Computed values

## GaN, Si-vacancy pair (Si_{Ga}–V_{Ga}), charge 0, spin 1, about C1 symmetry, nucleus: Ga with 4 N at 1.93 to 1.95 Å, 3.89 Å from the atom with the most spin
DD-PBE0 on HSE06 geometries results
remark: the ground state is unsure
e²qQ/h for ⁶⁹Ga: 9.54 MHz
integrated spin magnetization in the atom's Voronoi volume: -0.001 electrons